* free-OH-terminated a-SiO2 with 4.1 HF/nm² adsorbed (rearranged structure), removal of one surface atom as SiF4(g), A = 1.45 nm² per surface cell: HSE06//r2SCAN+rVV10 (remark: not checked against measurements; a rebuilt layer, which a real surface needn't reach; an upper bound; one patch of a glass that a learned potential made) E_removal (easiest site found, any ligands from the surface) 7.55 eV
* (10-10) surface of wurtzite ZnO with 8.9 HF per nm² adsorbed on the bare surface, removal of one surface atom as ZnF2(g), A = 1.34 nm² per surface cell: rev-vdW-DF2//r2SCAN+rVV10 (remark: not checked against measurements; a rebuilt layer, which a real surface needn't reach; an upper bound) E_removal (easiest site found, any ligands from the surface) 2.54 eV
* AlN(10-10), with one F on each top Al and one H on each top N, after replacing 3.2 N per nm² by 3 F each, removal of one surface atom as AlF3(g), A = 0.93 nm² per surface cell: rev-vdW-DF2//r2SCAN+rVV10 (remark: not checked against measurements; a rebuilt layer, which a real surface needn't reach; an upper bound) E_removal (easiest site found, any ligands from the surface) 1.74 eV
* initially bare Si0.5Ge0.5(100), with buckled dimers (p(2×2)), after adsorbing 4.9 Br per nm², removal of one surface atom as SiBr(g), A = 1.23 nm² per surface cell: RPBE//r2SCAN+rVV10 (remark: not checked against measurements; an upper bound; one random arrangement of the alloy) E_removal (easiest site found, any ligands from the surface) 3.56 eV
* F-exchanged Si(100)-(2×1):H (one H per dimer atom) with 3.4 H per nm² converted to F, removal of one surface atom as SiF4(g), A = 1.18 nm² per surface cell: rev-vdW-DF2//r2SCAN+rVV10 (remark: not checked against measurements; an upper bound) E_removal (easiest site found, any ligands from the surface) 4.79 eV
* HF-adsorbed MgO(100) (surface density 2.8 HF nm⁻², no preadsorbed species), removal of one surface atom as MgF2(g), A = 1.41 nm² per surface cell: rev-vdW-DF2//r2SCAN+rVV10 (remark: not checked against measurements; a rebuilt layer, which a real surface needn't reach; an upper bound) E_removal (easiest site found, any ligands from the surface) 3.78 eV
* bare Mo(110) following bromine adsorption, 7.2 × 10¹⁴ cm⁻² Br added, removal of one surface atom as MoBr5(g), A = 0.84 nm² per surface cell: rev-vdW-DF2//r2SCAN+rVV10 (remark: not checked against measurements; an upper bound) E_removal (easiest site found, any ligands from the surface) 11.15 eV
* rearranged OH-terminated amorphous Ta2O5 after adsorption of 4.7 HF/nm², removal of one surface atom as TaF5(g), A = 1.27 nm² per surface cell: HSE06//r2SCAN+rVV10 (remark: not checked against measurements; a rebuilt layer, which a real surface needn't reach; an upper bound; one patch of a glass that a learned potential made) E_removal (easiest site found, any ligands from the surface) 3.87 eV
* initially bare Ru(0001), after adsorbing 23.8 H per nm², removal of one surface atom as RuH(g), 0.76 nm² cell: RPBE//r2SCAN+rVV10 (remark: not checked against measurements; an upper bound) E_removal (easiest site found, any ligands from the surface) 5.47 eV
* bare m-HfO2(001) + 8.5 HBr(ads)/nm² in a rearranged geometry, removal of one surface atom as H2O(g), A = 1.05 nm² per surface cell: r2SCAN+rVV10 (remark: not checked against measurements; a rebuilt layer, which a real surface needn't reach; an upper bound) E_removal (easiest site found, any ligands from the surface) 1.87 eV
* fluorinated α-Al2O3(0001), with 15.3 bridging F per nm², after adsorbing 2.9 HF per nm², removal of one surface atom as AlF3(g), 1.37 nm² cell: rev-vdW-DF2//r2SCAN+rVV10 (remark: not checked against measurements; a rebuilt layer, which a real surface needn't reach; an upper bound) E_removal (easiest site found, any ligands from the surface) 3.02 eV
* fluorinated rutile SnO2(110), with 4.7 terminal F and 4.7 bridging F per nm², after replacing 0.8 O per nm² by 2 F each, removal of one surface atom as SnF4(g), 1.29 nm² cell: rev-vdW-DF2//r2SCAN+rVV10 (remark: not checked against measurements; a rebuilt layer, which a real surface needn't reach; an upper bound; sensitive to the slab's thickness) E_removal (easiest site found, any ligands from the surface) 5.19 eV
* HCl/Ge(100) at a coverage of 4.7 HCl per nm², starting from the clean p(2×2) buckled-dimer surface, removal of one surface atom as GeCl2(g), A = 1.28 nm² per surface cell: RPBE//r2SCAN+rVV10 (remark: not checked against measurements; a rebuilt layer, which a real surface needn't reach; an upper bound) E_removal (easiest site found, any ligands from the surface) 0.59 eV
* initially bare anatase TiO2(101), after adsorbing 5.2 HF per nm², removal of one surface atom as H2O(g), 1.16 nm² cell: r2SCAN+rVV10 (remark: not checked against measurements; an upper bound) E_removal (easiest site found, any ligands from the surface) 1.47 eV
* rearranged, otherwise clean β-Ga2O3(010) slab with HF adsorbed at an areal density of 10.2 nm⁻², removal of one surface atom as GaF3(g), A = 1.37 nm² per surface cell: HSE06//r2SCAN+rVV10 (remark: not checked against measurements; a rebuilt layer, which a real surface needn't reach; an upper bound) E_removal (easiest site found, any ligands from the surface) 4.14 eV
* hydroxylated bixbyite In2O3(111), with 3.4 bridging OH per nm², after adsorbing 4.5 HCl per nm², removal of one surface atom as InCl3(g), 1.78 nm² cell: rev-vdW-DF2//r2SCAN+rVV10 (remark: not checked against measurements; a rebuilt layer, which a real surface needn't reach; an upper bound) E_removal (easiest site found, any ligands from the surface) 3.08 eV